Simulation summary

Formula; Case; Method; Remark; Result
N_O substitutional defect near the Al2SiO5/GaN(0001) interface; a-Al2SiO5/GaN(0001) (Ga face) interface 1, site in the a-Al2SiO5 0.8 Å from the interface, 2 Al + 1 Ga neighbours; HSE06; "one site in one model; not converged with the cell's size; this method missed its lab check"; "transition level above valence band of GaN (+2/0) 1.26 eV; transition level below conduction band of GaN (+2/0) 1.95 eV; transition level above valence band of amorphous Al2SiO5 (+2/0) 2.05 eV; transition level below conduction band of amorphous Al2SiO5 (+2/0) 3.66 eV"
a Ga vacancy near the interface of pseudomorphic Al0.25Ga0.75N on GaN(0001); 1.0 Å into the Al0.25Ga0.75N from interface 2, the N face, (000-1), of GaN against Al0.25Ga0.75N, at a site bonded to 4 N; TASK; "one site in one model; the same calculation in HSE06 missed its lab check"; "transition level above valence band of GaN (0/-1) 0.85 eV; transition level above valence band of GaN (-1/-2) 1.23 eV; transition level above valence band of GaN (-2/-3) 1.63 eV"
nitrogen dangling bond with three Ga neighbours plus an added F atom, near the interface of Si3N4 grown on the polar faces of GaN; depth 1.1 Å in the GaN, N-polar (000-1) face against Si3N4, interface 2; HSE06; "one site in one model; a lower structure may be missing; the passivant doesn't stay bonded at the defect; the defect moves or rebonds away from this site; a nearby site is lower; a lower state of another sort isn't counted; its depth differs with its charge; this method missed its lab check"; transition level above valence band of GaN (0/-1) 0.92 eV
a Ga dangling bond (backed by three N) with added S near the interface of SiO2 on the polar faces of GaN; 0.7 Å into the GaN from interface 1, the Ga face, (0001), of GaN against SiO2; TASK; "one site in one model; a metastable level in HSE06; a lower structure may be missing; the passivant doesn't stay bonded at the defect; the defect moves or rebonds away from this site; its rebonding leaves an atom further out short of a bond; its depth differs with its charge; the same calculation in HSE06 missed its lab check"; transition level above valence band of GaN (+5/+4) 1.57 eV
an O vacancy near the interface of HfO2 on GaN(0001); 3.7 Å into the amorphous HfO2 from interface 1, the Ga face, (0001), of GaN against HfO2, at a site bonded to 3 Hf; HSE06; "one site in one model; one charge is only metastable; the glass itself may hold the carrier; includes a wider rearrangement of the stack; not converged with the cell's size; a lower structure may be missing; this method missed its lab check"; "transition level above valence band of GaN (+2/+1) 3.71 eV; transition level below conduction band of GaN (+2/+1) -0.50 eV; transition level above valence band of amorphous HfO2 (+2/+1) 4.58 eV; transition level below conduction band of amorphous HfO2 (+2/+1) 0.97 eV"
complex of one nitrogen vacancy and 2 hydrogen atoms near the interface of Al2O3 on GaN(0001); depth 1.5 Å in the GaN, Ga-polar (0001) face against Al2O3, interface 1; TASK; "one site in one model; one charge is only metastable; the same calculation in HSE06 missed its lab check"; transition level above valence band of GaN (-1/-2) 3.76 eV
interstitial H atom near the interface of Al0.5Ga0.5N strained in-plane to GaN(0001); interface 1 (Ga-polar (0001) GaN vs Al0.5Ga0.5N), 6.3 Å into Al0.5Ga0.5N, nearest neighbours 1 Ga + 1 N for charge +1, 1 Al + 2 Ga for charge -1; HISS; "one site in one model; one charge is only metastable; the H stays a proton, with its electrons on the stack's own atoms; its depth differs with its charge; the same calculation in HSE06 missed its lab check"; transition level above valence band of GaN (+1/0) 4.26 eV